In2Ga3AlSb6 in Pmm2 (ε_biax = +2.4% in the (100) plane) was studied in DFT-PBEsol, where its lattice constant a equals 4.355 Å, its lattice constant b equals 13.62 Å, its lattice constant c equals 6.410 Å, its density equals 5.226 g/cm³, its mean distance to the nearest neighbour equals 2.713 Å and its shortest distance from In to its first shell of neighbours equals 2.816 Å.

PdCu5Sn2 in Pm (-0.5% [100] uniaxial strain) was studied in DFT (r2SCAN), where its lattice constant a equals 4.749 Å, its lattice constant b equals 4.392 Å, its lattice constant c equals 5.518 Å, its density equals 9.545 g/cm³, its mean distance to the nearest neighbour equals 2.629 Å and its shortest distance from Cu to its first shell of neighbours equals 2.571 Å.

LaTiAl4 in P6/mmm was studied in DFT-PBEsol, where its lattice constant a equals 4.450 Å, its lattice constant c equals 6.873 Å, its density equals 4.151 g/cm³, its mean distance to the nearest neighbour equals 2.746 Å, its shortest distance from Al to its first shell of neighbours equals 2.569 Å and its longest distance from Al to its first shell of neighbours equals 3.254 Å.

Within rev-vdW-DF2, WReS4 in P-6m2 is found to have a lattice constant a of 3.181 Å, a lattice constant c of 12.21 Å, a density of 7.736 g/cm³, a mean distance to the nearest neighbour of 2.411 Å, a shortest distance from W to its first shell of neighbours of 2.420 Å and a longest distance from W to its first shell of neighbours of 2.420 Å.

Hf2ZrGeSi2N8 in C2 (+1% [010] uniaxial strain) was studied in DFT-PBEsol, where its lattice constant a equals 9.322 Å, its lattice constant b equals 7.482 Å, its lattice constant c equals 6.582 Å, its density equals 6.853 g/cm³, its mean distance to the nearest neighbour equals 1.810 Å and its shortest distance from Si to its first shell of neighbours equals 1.710 Å.

SnGeSi2O8 in C2 (+3% biaxial strain in the (001) plane) was studied in DFT-PBE, where its lattice constant a equals 7.511 Å, its lattice constant b equals 7.491 Å, its lattice constant c equals 7.290 Å, its density equals 3.041 g/cm³, its mean distance to the nearest neighbour equals 1.674 Å and its shortest distance from O to its first shell of neighbours equals 1.636 Å.

In experiments on NiSi2 (cubic, Fm-3m) at ambient pressure, the density is 4.803 g/cm³. In experiments on NiSi2 (fluorite, Fm-3m) at ambient pressure, a = 5.395 Å. Within DFT-PBE, fluorite-type nickel disilicide (pressurized to 8 GPa) is found to have a lattice constant a of 5.364 Å, a density of 4.945 g/cm³, a mean distance to the nearest neighbour of 2.322 Å, a shortest distance from Ni to its first shell of neighbours of 2.322 Å, a longest distance from Ni to its first shell of neighbours of 2.322 Å and a change in volume of -4.714 %.

Within PBE+U, BiNi6PO12 in F-43m is found to have a lattice constant a of 9.507 Å.